Computed values

[r2SCAN+rVV10//rev-vdW-DF2] the reaction Ir(EtCp)(cod)* → Ir(cyclo[CCH2CH2CHCHCH2CH2CH])(EtCp)* + H* on Ir(111) precovered with 3.7 NH per nm², 1.61 nm² cell, cod: 1,5-cyclooctadiene (remark: the same calculation in rev-vdW-DF2 missed its lab check on clean surfaces' barriers; the search may have missed a lower arrangement of the layer): transition-state energy relative to the adsorbed reactant = 0.53 eV
[r2SCAN+rVV10//rev-vdW-DF2] CCCHCHCHCC* → CCCHCCHCC* + H* on Ru(10-15) (remark: the same calculation in rev-vdW-DF2 missed its lab check): transition-state energy relative to the adsorbed reactant = 1.25 eV
[RPBE//rev-vdW-DF2] Mo(PF2)2(PF3)2(a) → Mo(PF2)2(PF3)(a) + PF3(a) on the molybdenum (110) surface (remark: only an estimate, as no saddle converged): transition-state energy relative to the adsorbed reactant = 0.75 eV
[optB88-vdW//rev-vdW-DF2] elementary step CO* -> C* + O* on the Pt(111) surface (remark: the same calculation in rev-vdW-DF2 missed its lab check): transition-state energy relative to the adsorbed reactant = 3.63 eV, apparent activation energy relative to the gas-phase reactant = 1.81 eV
[rev-vdW-DF2] fragmentation of adsorbed Al(C2H5)2(CH3) into Al(C2H5)(CH3) and C2H5 adspecies on Al-terminated Al3Ta(110) (remark: this method missed its lab check): transition-state energy relative to the adsorbed reactant = 0.25 eV, apparent activation energy relative to the gas-phase reactant = -1.10 eV
[RPBE//rev-vdW-DF2] the reaction CH3F* → CH3* + F* on Al-terminated θ-CuAl2(001) (remark: a structure isn't fully relaxed): transition-state energy relative to the adsorbed reactant = 0.39 eV, apparent activation energy relative to the gas-phase reactant = 0.49 eV
[optB88-vdW//rev-vdW-DF2] HF* dissociation into F* and H* on the Si-terminated (10-11) surface of hexagonal MoSi2 (remark: the same calculation in rev-vdW-DF2 missed its lab check): transition-state energy relative to the adsorbed reactant = 0.41 eV, apparent activation energy relative to the gas-phase reactant = 0.15 eV
[RPBE//rev-vdW-DF2] the reaction SiCl2N(C(CH3)(NCH3))(CH3)* → SiClN(C(CH3)(NCH3))(CH3)* + Cl* on Sc/Si-terminated ScSi(010) (axes c < a < b): transition-state energy relative to the adsorbed reactant = 0.17 eV
[rev-vdW-DF2] loss of hydrogen from SiH3N(C(CH3)(NCH3))(CH3)* to form SiH2N(C(CH3)(NCH3))(CH3)* and H* on the Si-terminated (111) facet of CoSi2 (remark: this method missed its lab check; the saddle is mainly another motion than the bond's breaking): transition-state energy relative to the adsorbed reactant = 0.43 eV, apparent activation energy relative to the gas-phase reactant = -0.67 eV
[RPBE//rev-vdW-DF2] the reaction HCHO* → HCO* + H* on Si-terminated NbSi2(10-12) (remark: the surface itself rearranges): transition-state energy relative to the adsorbed reactant = 1.13 eV, apparent activation energy relative to the gas-phase reactant = 0.03 eV
[rev-vdW-DF2] CH3CH2CH2C* → CH3CH2CHC* + H* on the Al-terminated RuAl(100) surface (remark: this method missed its lab check): transition-state energy relative to the adsorbed reactant = 0.56 eV
[optB88-vdW//rev-vdW-DF2] the reaction H2O* → OH* + H* on Si-terminated C54-TiSi2(111) (remark: the same calculation in rev-vdW-DF2 missed its lab check): transition-state energy relative to the adsorbed reactant = 0.55 eV, apparent activation energy relative to the gas-phase reactant = 0.22 eV
[optB88-vdW//rev-vdW-DF2] H–Si bond cleavage in adsorbed SiH on Co(0001), leaving H* and Si* (remark: the same calculation in rev-vdW-DF2 missed its lab check; the saddle is mainly another motion than the bond's breaking): transition-state energy relative to the adsorbed reactant = 0.51 eV
[RPBE//rev-vdW-DF2] loss of Br from Al(N(CH3)2)3Br* to form Al(N(CH3)2)3* + Br* on the Al-terminated (110) facet of γ-phase TiAl: transition-state energy relative to the adsorbed reactant = 0.68 eV
[r2SCAN+rVV10//rev-vdW-DF2] the reaction AlH(CH3)Cl* → AlH(CH3)* + Cl* on Al-terminated Al3Ti(110) (remark: the same calculation in rev-vdW-DF2 missed its lab check): transition-state energy relative to the adsorbed reactant = 0.25 eV, apparent activation energy relative to the gas-phase reactant = -1.72 eV
[optB88-vdW//rev-vdW-DF2] the reaction SiF* → F* + Si* on Rh(211) (remark: the same calculation in rev-vdW-DF2 missed its lab check): transition-state energy relative to the adsorbed reactant = 1.73 eV